We ran r2SCAN+rVV10 on the reaction WCl4* + H2 → WHCl3* + HCl on TiN(111) covered by a full O layer sitting where the next N layer would be, one-third H-terminated, with the O-WCl4* formed by O-H* + WCl5 → O-WCl4* + HCl (slab cell with a surface area of 0.93 nm²) (remark: not checked against measurements; a lower path may exist; the precursor's own reaction is doubtful) and found that its activation barrier from the adsorbed state is 0.99 eV and its transition-state energy relative to the separated reactants is 0.93 eV.
We ran transition-state theory on optB88-vdW//r2SCAN+rVV10 on HfCl4 adsorbed on a full inhibitor layer of 1,2-ethanedithiol (bound by ethanedithiol + OH* → C2H5S2* + H2O; 3.3 per nm²), less one molecule per cell, on amorphous HfO2 with 6.7 OH per nm² (1.19 nm² cell, gas at 10 Pa) (remark: not checked against measurements; one patch of a glass that a learned potential made; with estimated vibrations) and found that its log10 of the equilibrium fractional coverage by the intact molecule at 250 °C, ignoring reactions is -0.7.
We ran transition-state theory on optB88-vdW//r2SCAN+rVV10 on the reaction CoCp2 → Co(C5H5)* + C5H5* (CoCp2 = bis(cyclopentadienyl)cobalt) at a full inhibitor layer of acetic acid (bound by AcOH → C2H3O2* + ½ H2; 7.6 per nm²) on bare Ru(0001) (1.57 nm² cell, gas at 10 Pa) (remark: not checked against measurements; an inhibitor lifts off the surface, over an unknown barrier; from a constrained structure, not a true saddle; includes a rearrangement of the surface; the inhibitors move aside, over an unknown barrier; with estimated vibrations) and found that its log k (base 10, k in s⁻¹) for the surface reaction from the adsorbed state at 250 °C is -34.5.
When the reaction N-H* + HfCl4 → N-HfCl3* + HCl at a full inhibitor layer of (3-aminopropyl)triethoxysilane (bound by APTES → SiC9H22NO3* + H*; 1.7 per nm²), less one molecule per cell, on a-Si3N4 surface bearing 4.3 NH2 groups and 4.3 NH groups per nm² (slab cell with a surface area of 1.16 nm²) is calculated with ωB97M-V//r2SCAN+rVV10 (remark: not checked against measurements; its edge-sharing tetrahedra may be unusually reactive; one patch of a glass that a learned potential made; the slab has a lower form), the ΔE_rxn (separated reactants → adsorbed products) is -1.86 eV.